Simulation summary

compound & symmetry & theory & result \\
\hline
orthorhombic PrRe₂Si₂ & Imma & DFT (r2SCAN) & logarithmic mean energy of the phonons that couple in r2SCAN 18.4 meV; product of λ and the phonons' mean square energy in r2SCAN 156 meV² \\
tetragonal W₂B (tungsten hemiboride) & I4/m & DFT (r2SCAN) & logarithmic mean energy of the phonons that couple in r2SCAN 20.0 meV; London penetration depth without defects in r2SCAN 46 nm; coherence length without defects in r2SCAN 77 nm; spread of the superconducting gap over the Fermi surface in r2SCAN 36 %; product of λ and the phonons' mean square energy in r2SCAN 522 meV² \\
tetragonal Nb₃Au₂ & I4/mmm & DFT (r2SCAN) & logarithmic mean energy of the phonons that couple in r2SCAN 15.5 meV; London penetration depth without defects in r2SCAN 56 nm; coherence length without defects in r2SCAN 377 nm; spread of the superconducting gap over the Fermi surface in r2SCAN 75 %; product of λ and the phonons' mean square energy in r2SCAN 173 meV² \\
orthorhombic YRe₂SiC & Pnma & DFT (r2SCAN) & logarithmic mean energy of the phonons that couple in r2SCAN 20.6 meV; product of λ and the phonons' mean square energy in r2SCAN 304 meV² \\
trigonal Mo₂C (molybdenum hemicarbide) & P3̄1m & DFT (r2SCAN) & logarithmic mean energy of the phonons that couple in r2SCAN 21.5 meV; London penetration depth without defects in r2SCAN 60 nm; coherence length without defects in r2SCAN 17 nm; spread of the superconducting gap over the Fermi surface in r2SCAN 30 %; product of λ and the phonons' mean square energy in r2SCAN 1064 meV² \\
cubic ZrNbRh₆ & Fm3̄m & DFT (r2SCAN) & logarithmic mean energy of the phonons that couple in r2SCAN 19.9 meV; product of λ and the phonons' mean square energy in r2SCAN 133 meV² \\
orthorhombic CaSmGa₂Al₂ & Imm2 & DFT (r2SCAN) & logarithmic mean energy of the phonons that couple in r2SCAN 15.7 meV; London penetration depth without defects in r2SCAN 58 nm; coherence length without defects in r2SCAN 272 nm; spread of the superconducting gap over the Fermi surface in r2SCAN 21 %; product of λ and the phonons' mean square energy in r2SCAN 199 meV² \\
B1 yttrium monosulphide & - & DFT (r2SCAN) & logarithmic mean energy of the phonons that couple in r2SCAN 14.6 meV; London penetration depth without defects in r2SCAN 37 nm; coherence length without defects in r2SCAN 164 nm; spread of the superconducting gap over the Fermi surface in r2SCAN 62 %; product of λ and the phonons' mean square energy in r2SCAN 235 meV² \\
monoclinic YPt₈P₂ & C2/m & DFT (r2SCAN) & logarithmic mean energy of the phonons that couple in r2SCAN 9.7 meV; London penetration depth without defects in r2SCAN 65 nm; coherence length without defects in r2SCAN 1130 nm; product of λ and the phonons' mean square energy in r2SCAN 99 meV² \\
trigonal ZrNb₂C₃ & P3̄m1 & DFT (r2SCAN) & logarithmic mean energy of the phonons that couple in r2SCAN 29.0 meV; London penetration depth without defects in r2SCAN 48 nm; coherence length without defects 65 nm; spread of the superconducting gap over the Fermi surface in r2SCAN 19 %; product of λ and the phonons' mean square energy in r2SCAN 1235 meV² \\
monoclinic Sc₂WC₂ & C2/c & DFT (r2SCAN) & logarithmic mean energy of the phonons that couple in r2SCAN 34.2 meV; London penetration depth without defects in r2SCAN 74 nm; coherence length without defects in r2SCAN 2621 nm; product of λ and the phonons' mean square energy in r2SCAN 754 meV² \\
rock salt gallium(II) telluride & - & DFT (r2SCAN) & logarithmic mean energy of the phonons that couple in r2SCAN 9.8 meV; London penetration depth without defects in r2SCAN 34 nm; coherence length without defects in r2SCAN 283 nm; spread of the superconducting gap over the Fermi surface in r2SCAN 24 %; product of λ and the phonons' mean square energy in r2SCAN 94 meV² \\
rhombohedral ScTiN₂ & R3̄m & DFT (r2SCAN) & logarithmic mean energy of the phonons that couple in r2SCAN 42.0 meV; London penetration depth without defects in r2SCAN 41 nm; coherence length without defects in r2SCAN 339 nm; spread of the superconducting gap over the Fermi surface in r2SCAN 50 %; product of λ and the phonons' mean square energy in r2SCAN 1088 meV² \\